DFT results

## Au3NbSe2Te2 in Cmm2
DFT-PBEsol results
polycrystalline shear wave velocity: 1.517 km/s
Debye temperature from elastic constants: 165.1 K

## SnGe6Si in I-4
DFT-r2SCAN results
volume per atom: 23.8 Å3/atom

## hexagonal Ta$_2$N in No. 162
DFT-PBEsol results
remark: without LO-TO splitting
ω$_{max}$(Γ): 632 cm-1

## hexagonal RuPd$_5$ in No. 189, uniaxial strain ∥ [11$\bar{2}$0]: +3%
r2SCAN+rVV10 results
density of states N(E) averaged over approximately E$_F$ ± 0.2 eV: 1.814 states/eV per atom
total energy per atom referenced to zero strain: 7.154 meV atom⁻¹
uniaxial stress (+ tensile, − compressive): 5.071 GPa

## cubic Lu$_2$Pb$_2$O$_7$ in No. 227, in the unit cell of Lu$_2$Sn$_2$O$_7$
DFT-HSE06 results
calculated minimum direct band gap: 2.626 eV

## Sr2Mg5Ga3 in Amm2
DFT-HSE06 results
calculated VBM–CBM gap: 0.00 eV

## orthorhombic GaAl$_4$SbAs$_4$ in No. 44, under an applied pressure of 6 GPa
DFT-HSE06 results
calculated minimum direct band gap: 1.308 eV

## NbPd6Sn in P4/mmm
optB88-vdW results
enthalpy of formation: -0.44 eV/atom

## monoclinic K$_4$AuICl$_2$ in No. 10
DFT-PBEsol results
remark: doubtful
direction-averaged hole mass m$_h$ (harmonic mean): 1.388 m₀

## rhombohedral TaW$_4$ in No. 166
DFT (LDA) results
volume per atom: 15.7 Å3/atom

## triclinic In$_2$AlGaS$_6$ in No. 1
DFT-HSE06 results
electron band mass: 0.26 m₀

## tetragonal ordered Sn$_{0.5}$Ge$_{0.5}$S$_2$ in No. 82
DFT (LDA) results
remark: doubtful: it relaxed to a cell whose proportions differ from the given one's by over 8%
Debye temperature from elastic constants: 226.9 K

## rhombohedral Ga$_2$Al$_2$BSb$_5$ in No. 160
DFT-PBEsol results
density of states N(E) averaged over approximately E$_F$ ± 0.2 eV: 0.035 states/eV per atom
Voigt–Reuss–Hill shear modulus: 32.17 GPa
VRH Young's modulus: 81.42 GPa
elastic stiffness coefficient c$_{11}$: 101.3 GPa
elastic stiffness coefficient c$_{12}$: 35.83 GPa
elastic stiffness coefficient c$_{13}$: 31.11 GPa

## orthorhombic ordered CrSn$_{0.5}$Ge$_{1.5}$ in No. 38
DFT-PBEsol results
remark: doubtful: it relaxed to a cell whose proportions differ from the given one's by over 8%
polycrystalline P-wave velocity: 5.697 km/s
polycrystalline shear wave velocity: 3.392 km/s
Debye temperature from elastic constants: 455.9 K

## hexagonal Mg$_2$AgAl in No. 194
EAM (force field) results
elastic stiffness coefficient c$_{44}$: 12.98 GPa
VRH Poisson's ratio: 0.375
polycrystalline P-wave velocity: 4.579 km/s
polycrystalline shear wave velocity: 2.045 km/s
Debye temperature from elastic constants: 249.0 K

## PbFCl-type BaFCl, +3.6% shear, axes [001] and [110]
PET-MAD-S 1.6 (machine-learned potential) results
total energy per atom referenced to zero strain: 1.927 meV atom⁻¹
τ$_{shear}$: 0.722 GPa